Computed values

Cl15Cu5Li18 (Amm2) by r²SCAN, for the best-conducting or the mean polarisation -> lowest plasmon resonance energy (max-conductivity or avg. polarization) 1.84 eV
Ga4Na8Ni3 (P4/nmm) by r²SCAN+rVV10, for the best-conducting or the mean polarisation (remark: above a zero of ε1 at 4.20 eV that is too damped to count) -> lowest plasmon resonance energy (max-conductivity or avg. polarization) 10.28 eV
Cu4HgTe4 (Immm) by r²SCAN+rVV10, for the best-conducting or the mean polarisation -> lowest plasmon resonance energy (max-conductivity or avg. polarization) 15.63 eV
CuTe (Cmcm) by r²SCAN, for the best-conducting or the mean polarisation (remark: above a zero of ε1 at 1.74 eV that is too damped to count) -> lowest plasmon resonance energy (max-conductivity or avg. polarization) 15.91 eV
CaPt2Si (P6222) by r²SCAN, for the best-conducting or the mean polarisation -> lowest plasmon resonance energy (max-conductivity or avg. polarization) 13.10 eV
BaPd2Sn2 (P4/nmm) by r²SCAN, for the best-conducting or the mean polarisation -> lowest plasmon resonance energy (max-conductivity or avg. polarization) 11.34 eV
AuLi2Zn (F-43m) by r²SCAN, for the best-conducting or the mean polarisation -> lowest plasmon resonance energy (max-conductivity or avg. polarization) 4.14 eV
Cu4ScSn (F-43m) by r²SCAN, for the best-conducting or the mean polarisation (remark: above a zero of ε1 at 0.73 eV that is too damped to count) -> lowest plasmon resonance energy (max-conductivity or avg. polarization) 14.08 eV
NbPS (Immm) by r²SCAN+rVV10, for the best-conducting or the mean polarisation -> lowest plasmon resonance energy (max-conductivity or avg. polarization) 21.32 eV
BaBi4Pb3 (P4/mmm) by r²SCAN+rVV10, for the best-conducting or the mean polarisation -> lowest plasmon resonance energy (max-conductivity or avg. polarization) 11.78 eV
AlSi2Y2 (Immm) by r²SCAN, for the best-conducting or the mean polarisation -> lowest plasmon resonance energy (max-conductivity or avg. polarization) 15.19 eV
Mg2Zn3Al (P63/mmc) by r²SCAN, for the best-conducting or the mean polarisation -> lowest plasmon resonance energy (max-conductivity or avg. polarization) 12.82 eV